DFT results

| crystal | symmetry | method | remark | result | experiment |
|---|---|---|---|---|---|
| tetragonal HfSnSi₂O₈ | No. 119 | r²SCAN | - | calculated band gap 3.30 eV | - |
| CuO | P63mc | GGA-PBE | doubtful | max. atomic spin moment ms 0.151 μB | CuO (C2/c): ordered moment = 0.65 μB (for Cu) |